Simulation summary

When the mean line of the regular As atoms inside the In0.5Ga0.5As in a stack of Al₂O₃/In₀.₅Ga₀.₅As(001) stack (As-terminated substrate) is calculated with HSE06 ΔSCF (remark: one small model of the interface; the alloy is an ordered stand-in), the difference of the As 3d binding energy from that of gaseous AsH3 (the solid's counted from the valence band maximum of In0.5Ga0.5As, and the gas's from the vacuum level) is -8.48 eV.
We ran r2SCAN ΔSCF on HSE06 geometries on an added As atom (bonded to 3 O at 1.75 to 1.80 Å; 3.0 Å into the amorphous SiO2 from the interface) at a Si dangling bond (backed by three O) with As in place of the Si (charge 0; 3.0 Å into the amorphous SiO2 from the interface) in a stack of SiO2 on Si(001) (remark: atoms' shifts narrowly missed their lab check; one small model of the interface; a final state kept from drawing electrons into an empty level) and found that its difference of the As 3d binding energy from that of gaseous AsH3 (the solid's counted from the valence band maximum of Si, and the gas's from the vacuum level) is -4.23 eV.